compound; space group; system; method; remark; result
GaAs; F-43m; Te on As's site at the Ga core of the Frank partial of vacancy type, Burgers vector 1/3⟨111⟩, line along ⟨110⟩, fault plane (111), lowest core structure found, one defect per 16.0 Å of line; r2SCAN; "this method missed its lab check in Si; includes the potential of a charged line, which depends on the cell"; dislocation binding energy of the defect with charge +1, positive if attractive 0.40 eV
Si; Fd-3m; O on Si's site at the 30° Shockley partial, Burgers vector 1/6⟨112⟩, line along ⟨110⟩, glide plane (111), core structure: glide set, with its core atoms paired along the line, one defect per 15.4 Å of line; r2SCAN; this method missed its lab check; dislocation binding energy of the defect with charge 0, positive if attractive 1.74 eV
SiC; P63mc; Li interstitial at an a-type TED, 4H, Burgers vector b = 1/3⟨11-20⟩, dislocation line ∥ [0001], (1-100) glide plane, most stable core found, one defect every 10.1 Å along the dislocation; r2SCAN; "this method missed its lab check in Si; the clean core has a lower form, which was corrected for; may not be converged with the cell's size; a better reconstructed core would probably bind less"; "dislocation binding energy with the Fermi level at the middle of the band gap, positive if attractive, defect charge +1 in the bulk and -1 at the dislocation core 3.01 eV; dislocation binding energy of the defect with charge +1, positive if attractive 2.32 eV"
InP; F-43m; interstitial lithium at the 30° Shockley partial with an phosphorus core, Burgers vector 1/6⟨112⟩, line along ⟨110⟩, glide plane (111), core structure: glide set, with its core atoms paired along the line, one defect per 16.7 Å of line; HSE06 on r2SCAN geometries; "the same calculation in r2SCAN missed its lab check in Si; includes the potential of a charged line, which depends on the cell"; "binding energy to the dislocation (positive = attractive) at a Fermi level 0.55 eV above the VBM -0.05 eV; binding energy to the dislocation (positive = attractive) at a Fermi level 1.29 eV above the VBM 0.87 eV"